Simulation summary

At the GW (G₀W₀@r2SCAN) level, MgZn4SSe4 [R3m, #160] (ε_biax = +1.5% in the (10-10) plane, all other strains zero) shows a calculated band gap of 2.7 eV.
According to r2SCAN+rVV10, Ti2VPt [Ama2] has a volume of 15 Å³ per atom.